Simulation summary

ωB97M-V//r²SCAN+rVV10 gives the reaction Ti(acac)4* + 4 H* (on O) → Ti vacancy holding 4 H + Ti(acac)4(g) at a top Ti atom (originally bonded to 5 O) on pristine rutile TiO2(110) (1.15 nm² supercell) (remark: not checked against measurements; a state may be metastable; crowded by its periodic images; sensitive to the slab's thickness) an energy to desorb the etch product of 3.33 eV.